SnSi2Ge3 in Cm, (010) surface, 4.0 Å film, hydrogen-capped by hybrid DFT (HSE06) -> ionization potential 5.4 eV
orthorhombic RbKAl2F8 in Cmmm by revTPSS -> computed widest gap near the Fermi level 7.421 eV, computed gap between filled and empty levels 7.421 eV